When La2Pt [Pnma, No. 62] is calculated with DFT-r2SCAN, the λ_dip (reflectance) is 390 nm and the reflectance at the local minimum of the reflection spectrum is 32 %.

When Mg5NiAg4 [P4/mmm] is calculated with DFT-r2SCAN, the unscreened free-carrier plasma energy ħω_p is 7.45 eV, the lowest principal unscreened plasma frequency is 7.00 eV, the lowest bulk plasmon energy is 8.92 eV, the localised surface plasmon Q factor (−ε_1/ε_2) for 633 nm light is 0.70, the solar absorptivity of the opaque material is 21 % and the visible transmittance T_vis at a film thickness of 10 nm is 23 %.

We ran DFT-r2SCAN on CuZn13 [C2/m] and found that its electric field gradient V_zz at Cu is -0.75 ×10²¹ V/m², its electric field gradient asymmetry η at the copper nucleus is 0.24, its Cu quadrupolar coupling magnitude is 3.99 MHz and its max. NQR freq. (Cu) is 2.01 MHz.

When Rb2GdP2S7 [C2] is calculated with r2SCAN+rVV10, the saturation magnetization is 0.25 T.